At the r²SCAN level, KScIrO<sub>4</sub> (I4mm, #107) (remark: doubtful: it includes the strain energy of another functional's geometry) shows a formation energy from the elements of -1.79 eV atom⁻¹.
According to PBE, Mn<sub>3</sub>Ni<sub>3</sub>AsP<sub>2</sub> (P-6, #174) (remark: not the ground state) has a formation energy from the elements of -0.46 eV atom⁻¹.
According to PBE, Na<sub>2</sub>Mn<sub>2</sub>PAs (P4mm, #99) has a formation energy from the elements of -0.47 eV atom⁻¹.
At the PBE level, L10 platinum manganese (remark: doubtful) shows a formation energy from the elements of -0.47 eV atom⁻¹.
According to PET-OMAD-S (machine-learned potential), Ta2W3C2N3 (P3m1) has a formation energy from the elements of -0.69 eV atom⁻¹.
At the SevenNet-0 (machine-learned potential) level, Au5HgSbO6 (P-31c) shows a formation energy from the elements of -0.33 eV atom⁻¹.
According to LDA, WMo3Te8 (Pmm2) (remark: doubtful: it includes the strain energy of another functional's geometry) has a formation energy from the elements of -0.24 eV atom⁻¹.
According to PBEsol, InNbC2 (P63mc) has a formation energy from the elements of 0.54 eV atom⁻¹.
At the r²SCAN level, a sheet of Hf2Te2P shows a formation energy from the elements of -1.16 eV atom⁻¹.
According to SevenNet-l3i5 (machine-learned potential), LaBiAl<sub>2</sub>O<sub>6</sub> (Fm-3m, #225) has a formation energy from the elements of -2.66 eV atom⁻¹.
According to PBE+U, LiCo2C2O7 (Cc) has a formation energy from the elements of -1.72 eV atom⁻¹.
According to PBEsol, GeSi5 (I-4m2) has a formation energy from the elements of 0.01 eV atom⁻¹.
At the MACE-MPA-0 (machine-learned potential) level, PbCaTi2O6 (Cmcm) shows a formation energy from the elements of -2.85 eV atom⁻¹.
According to PBE, VWS2Te2 (P-6m2) (remark: doubtful: it includes the strain energy of another functional's geometry) has a formation energy from the elements of -0.48 eV atom⁻¹.
According to PBEsol, PdNi<sub>7</sub>Ge<sub>7</sub>Si (Pm, #6) (remark: doubtful: it includes the strain energy of another functional's geometry) has a formation energy from the elements of -0.35 eV atom⁻¹.
As measured, La2Al2O6 (R-3c) has a formation enthalpy of -3588 kJ/mol, or -3.7185 eV/atom (298 K). According to PBEsol+D3, lanthanum aluminate (I4/mcm, #140) (remark: doubtful: it includes the strain energy of another functional's geometry) has a formation energy from the elements of -3.65 eV atom⁻¹.
At the LDA level, CuPt-ordered GaAs<sub>0.5</sub>Sb<sub>0.5</sub> shows a formation energy from the elements of -0.21 eV atom⁻¹.
At the MACE-MPA-0 (machine-learned potential) level, MoPN<sub>3</sub> (Amm2, #38) shows a formation energy from the elements of -0.26 eV atom⁻¹.
According to revPBE, Co<sub>2</sub>NI (P-4m2, #115) (remark: doubtful: it includes the strain energy of another functional's geometry) has a formation energy from the elements of 0.56 eV atom⁻¹.
According to r²SCAN+rVV10, S1 Se1 Sn2 Te2 (P3m1) has a formation energy from the elements of -0.13 eV atom⁻¹.
At the PBEsol level, 3R-calcium digermanide (R-3m, #166) shows a formation energy from the elements of -0.51 eV atom⁻¹.
At the PBE level, Zn<sub>3</sub>SSe<sub>2</sub> (Imm2, #44) shows a formation energy from the elements of -0.73 eV atom⁻¹.
At the PBE level, HfZrNbN<sub>3</sub> (P3m1, #156) shows a formation energy from the elements of -1.45 eV atom⁻¹.
According to AM05, Zn4SSe3 (P3m1) has a formation energy from the elements of -0.62 eV atom⁻¹.